According to DFT (PBE), Ag2BrCl in P-4m2 (remark: doubtful) has an orientationally averaged electronic relative permittivity ε_r,∞ of 4.219 and a direction-averaged n(0) of 2.054. According to DFT (r2SCAN), v_N× in rock-salt ZrN in Fm-3m (nitrogen-rich, 54 atoms/cell) (remark: doubtful) has an E_form of 3.86 eV. According to DFT (PBE), PbSn4Se5 in I4/mmm (remark: without LO-TO splitting) has a maximum zone-center phonon frequency (no LO-TO splitting) of 138 cm⁻¹. According to DFT (r2SCAN), the (100) surface of rutile-type ZrO2 in P42/mnm (7.4 Å film) has an ionization potential (IP) of 7.79 eV. According to DFT (PBEsol), the (001) face of TaFeP in Pnma (t_film = 10.3 Å) (remark: doubtful) has a DOS within ~0.2 eV of E_F of 0.813 states/eV per atom. According to DFT (PBEsol), the (010) surface of GeSiO4 in P21/c (6.5 Å film) has a mean NN distance of 1.763 angstrom, a geometric slab thickness excluding atomic radii of 6.204 angstrom and a shortest interatomic distance of 1.709 angstrom. According to DFT (PBE), rock-salt HfN in Fm-3m has a DOS within ~0.4 eV of E_F of 0.295 states/eV per atom. At the PET-OMAD-S (machine-learned potential) level, InAl6 in C2/m shows a V/N of 17.6 Å^3/atom. At the DFT (PBEsol) level, Ge_Sb in a sheet of Bi2Sb2SeTe5 (on 1 of 4 sublattice sites) (remark: doubtful) shows a theoretical largest eigenvalue gap in the neighborhood of the Fermi level of 0.640 eV. According to DFT (PBEsol), the (11-20) face of ZnSiAsBi in R3m (t_film = 6.2 Å) has a mean NN distance of 2.441 angstrom, a geometric slab thickness excluding atomic radii of 4.609 angstrom and a shortest interatomic distance of 2.334 angstrom. According to hybrid DFT (HSE06), v_Si× (next to 1 Si and 3 Sn) in Sn3Si5 in P-43m (supercell size: 32 atoms) (remark: doubtful) has a net spin magnetization integrated over the cell of 0.500 Bohr magnetons and a maximum local spin moment of 0.055 Bohr magnetons. According to DFT (r2SCAN), a free-standing 2D crystal of beta-HfNI (thickness of 2 layers) has an electron affinity χ of 4.02 eV. According to revPBE+D3(BJ), the (11-20) surface of In3GaN3As in P3m1 (8.9 Å film) (remark: doubtful: it includes the strain energy of another functional's geometry) has a γ_surf of 0.78 J m-2. According to DFT (r2SCAN), a free-standing 2D crystal of β-H2NiO2 (1 layer thick) has a reciprocal of the direction-averaged inverse hole effective mass of 1.158 mₑ and a maximum local spin moment of 1.685 Bohr magnetons. According to DFT (LDA), the (110) face of stishovite (SiO2) (t_film = 8.8 Å) has an electron affinity χ of 4.47 eV. Measurements on SiO2 (amorphous) find an electron affinity of 0.9 eV (300 K, approximate). At the PET-OMAD-S (machine-learned potential) level, Ru2GaAl in P4/mmm shows a ΔE_f of -0.47 eV/atom.